CuO, sheet
functional: PBEsol
average nearest-neighbor distance: 1.923 Å
z$_{max}$ − z$_{min}$ of the atomic positions: 0.497 Å
unit-cell edge length a: 3.814 Å
average distance from the Cu site to its 4 nearest neighbors: 1.923 Å

Pb$_7$GeO$_8$ (Cm, No. 8), +2% biaxial strain parallel to (001), zero out-of-plane strain
functional: rev-vdW-DF2
average nearest-neighbor distance: 2.184 Å
shortest bond length from Ge to its first coordination sphere: 1.880 Å
d$_{max}$ from Ge to its first coordination shell: 1.948 Å

hafnium mononitride (Fm$\bar{3}$m, No. 225), using the HfC cell parameters
functional: PBEsol
average nearest-neighbor distance: 2.302 Å
average distance from the N site to its 6 nearest neighbors: 2.302 Å

Bi$_2$MnTe$_4$, nanosheet, +0.8% in-plane biaxial strain
functional: PBEsol
average nearest-neighbor distance: 2.959 Å
z$_{max}$ − z$_{min}$ of the atomic positions: 10.67 Å
shortest bond length from Te to its first coordination sphere: 2.882 Å
d$_{max}$ from Te to its first coordination shell: 3.017 Å

cubic tungsten(VI) oxide, +2% biaxial strain parallel to (110), zero out-of-plane strain
functional: PBEsol
average nearest-neighbor distance: 1.928 Å
shortest bond length from W to its first coordination sphere: 1.923 Å
d$_{max}$ from W to its first coordination shell: 1.942 Å

Na$_3$SbSeS$_3$ (R3m, No. 160), -2.25% biaxial strain parallel to (0001), zero out-of-plane strain
functional: r²SCAN
average nearest-neighbor distance: 2.567 Å
shortest bond length from S to its first coordination sphere: 2.335 Å
d$_{max}$ from S to its first coordination shell: 2.335 Å

Ni$_3$PtSiGe$_3$ (Pm, No. 6), +1.5% shear, axes [100] and [010]
functional: PBE
average nearest-neighbor distance: 2.373 Å
shortest bond length from Si to its first coordination sphere: 2.330 Å
d$_{max}$ from Si to its first coordination shell: 2.840 Å

In$_3$La (Pm$\bar{3}$m, No. 221), using the LuIn$_3$ cell parameters
functional: LDA
average nearest-neighbor distance: 3.159 Å
average distance from the La site to its 12 nearest neighbors: 3.159 Å

BiGeSbTe₄ (I4̄m2, tetragonal), in the InGeSbTe₄ lattice
functional: PBEsol
average nearest-neighbor distance: 2.927 Å
average distance from the Bi site to its 6 nearest neighbors: 3.012 Å

WCo5 (P2/m), on the lattice of WMo5
functional: PBEsol
average nearest-neighbor distance: 2.643 Å
average distance from the Co site to its 8 nearest neighbors: 2.728 Å

indium monosulfide, nanosheet, +3% in-plane biaxial strain
functional: PBEsol
average nearest-neighbor distance: 2.546 Å
z$_{max}$ − z$_{min}$ of the atomic positions: 5.029 Å
shortest bond length from S to its first coordination sphere: 2.546 Å
d$_{max}$ from S to its first coordination shell: 2.546 Å

In2CuSn3 (P63/mmc), on the lattice of Au2CuSn3
functional: r²SCAN
average nearest-neighbor distance: 2.656 Å
average distance from the In site to its 8 nearest neighbors: 2.875 Å

Al$_2$Ta$_3$Ti$_3$C$_4$ (P3m1, No. 156), +1% biaxial strain parallel to (10$\bar{1}$0), zero out-of-plane strain
functional: PBE
average nearest-neighbor distance: 2.276 Å
shortest bond length from C to its first coordination sphere: 2.089 Å
d$_{max}$ from C to its first coordination shell: 2.234 Å

WMo6C7 (Cm), +2% biaxial strain in the (100) plane, other dimensions held
functional: PBE
average nearest-neighbor distance: 2.205 Å
shortest bond length from W to its first coordination sphere: 2.201 Å
d$_{max}$ from W to its first coordination shell: 2.241 Å

PdIrRe$_6$ (P$\bar{6}$m2, No. 187), using the Mn$_6$IrPd cell parameters
functional: PBE
average nearest-neighbor distance: 2.505 Å
average distance from the Re site to its 12 nearest neighbors: 2.553 Å

Ti$_3$NbSi$_3$Ge (Pm, No. 6), +3% shear, axes [010] and [001]
functional: PBEsol
average nearest-neighbor distance: 2.539 Å
shortest bond length from Nb to its first coordination sphere: 2.548 Å
d$_{max}$ from Nb to its first coordination shell: 2.968 Å

MoSSe, nanosheet, in-plane uniaxial ε = +2%, ⊥ shortest lattice translation, other dimensions kept constant
functional: PBEsol
average nearest-neighbor distance: 2.437 Å
z$_{max}$ − z$_{min}$ of the atomic positions: 3.202 Å
shortest bond length from S to its first coordination sphere: 2.400 Å
d$_{max}$ from S to its first coordination shell: 2.413 Å

InPS$_3$ (C2/m, No. 12), using the AgPS$_3$ cell parameters
functional: PBE
average nearest-neighbor distance: 2.251 Å
average distance from the In site to its 4 nearest neighbors: 3.183 Å

SnMg$_2$GeO$_6$ (R3, No. 146), +1.5% shear, axes [0001] and [11$\bar{2}$0]
functional: PBE
average nearest-neighbor distance: 1.975 Å
shortest bond length from O to its first coordination sphere: 1.895 Å
d$_{max}$ from O to its first coordination shell: 2.284 Å

gallium(II) telluride, nanosheet, +1% in-plane biaxial strain
functional: r²SCAN
average nearest-neighbor distance: 2.561 Å
z$_{max}$ − z$_{min}$ of the atomic positions: 4.914 Å
shortest bond length from Ga to its first coordination sphere: 2.435 Å
d$_{max}$ from Ga to its first coordination shell: 2.686 Å

arsenopyrite-type RuSbS, +1.5% [010] uniaxial strain, lateral dimensions fixed
functional: PBEsol
average nearest-neighbor distance: 2.413 Å
shortest bond length from Ru to its first coordination sphere: 2.316 Å
d$_{max}$ from Ru to its first coordination shell: 2.777 Å

Al$_3$Ga$_2$InN$_6$ (P3m1, No. 156), -3% [0001] uniaxial strain, lateral dimensions fixed
functional: PBEsol
average nearest-neighbor distance: 1.902 Å
shortest bond length from N to its first coordination sphere: 1.849 Å
d$_{max}$ from N to its first coordination shell: 2.141 Å

Sn$_5$S$_9$Se, nanosheet, +3% in-plane biaxial strain
functional: PBEsol
average nearest-neighbor distance: 2.603 Å
z$_{max}$ − z$_{min}$ of the atomic positions: 3.108 Å
shortest bond length from Se to its first coordination sphere: 2.707 Å
d$_{max}$ from Se to its first coordination shell: 2.726 Å

Si2CGe (P3m1), +2% biaxial strain in the (10-10) plane, other dimensions held
functional: PBE
average nearest-neighbor distance: 2.073 Å
shortest bond length from Si to its first coordination sphere: 1.948 Å
d$_{max}$ from Si to its first coordination shell: 2.103 Å

Ni$_3$CoSi$_2$ (Pmc2$_1$, No. 26), +3% shear, axes [100] and [010]
functional: r²SCAN
average nearest-neighbor distance: 2.276 Å
shortest bond length from Co to its first coordination sphere: 2.293 Å
d$_{max}$ from Co to its first coordination shell: 2.714 Å

AsSbSeTe$_2$, nanosheet
functional: PBE
average nearest-neighbor distance: 2.845 Å
z$_{max}$ − z$_{min}$ of the atomic positions: 7.312 Å
unit-cell edge length a: 4.109 Å
cell length b: 7.141 Å
average distance from the As site to its 6 nearest neighbors: 2.888 Å

AlGa$_3$As$_4$ (Amm2, No. 38), +6.75% shear, axes [100] and [010]
functional: PBEsol
average nearest-neighbor distance: 2.462 Å
shortest bond length from As to its first coordination sphere: 2.458 Å
d$_{max}$ from As to its first coordination shell: 2.467 Å

W3Mo (P2/m), -2.4% biaxial strain in the (100) plane, other dimensions held
functional: PBE
average nearest-neighbor distance: 2.685 Å
shortest bond length from W to its first coordination sphere: 2.683 Å
d$_{max}$ from W to its first coordination shell: 2.758 Å

Ti$_3$Se$_4$ (C2/m, No. 12), +3% shear, axes [001] and [010]
functional: r²SCAN
average nearest-neighbor distance: 2.582 Å
shortest bond length from Ti to its first coordination sphere: 2.540 Å
d$_{max}$ from Ti to its first coordination shell: 2.734 Å

InAlSc$_2$N$_4$ (Pmm2, No. 25), -2.4% biaxial strain parallel to (001), zero out-of-plane strain
functional: PBEsol
average nearest-neighbor distance: 2.134 Å
shortest bond length from N to its first coordination sphere: 2.092 Å
d$_{max}$ from N to its first coordination shell: 2.309 Å

ScKBr$_4$ (Cmmm, No. 65), +3% shear, axes [001] and [100]
functional: PBE
average nearest-neighbor distance: 2.739 Å
shortest bond length from Br to its first coordination sphere: 2.593 Å
d$_{max}$ from Br to its first coordination shell: 2.744 Å

CoFeSi (P$\bar{3}$m1, No. 164), +2.4% biaxial strain parallel to (0001), zero out-of-plane strain
functional: PBE
average nearest-neighbor distance: 2.415 Å
shortest bond length from Si to its first coordination sphere: 2.405 Å
d$_{max}$ from Si to its first coordination shell: 2.924 Å